Computed values

crystal & case & theory & remark & forward barrier from the adsorbed state [eV] & E(TS) − E(separated reactants) [eV] & backward activation energy Ea,b [eV] & ΔE‡_overall (maximum of Ej − Ei with state j after state i) [eV] \\
\hline
non-crystalline SiO₂ bearing 4.1 fluorine atoms per nm² & etch step (*O)SiF3 + CF2(g) → SiF3-CF2-*O (CF2 inserting into the Si-O back bond; once the site has reacted with 2 HF), at a site with one Si that starts bonded to F at 1.56, F at 1.57, F at 1.57 and O at 1.60 Å, whose 1.60 Å bond breaks, 1.45 nm² cell & HSE06-D3(BJ)//r²SCAN+rVV10 & r2SCAN+rVV10 missed its lab check on barriers; one patch of a glass that a learned potential made; one site of one small amorphous model; the surface is metastable, as it has a lower form & 0.92 & 0.69 & 1.10 & 0.92 \\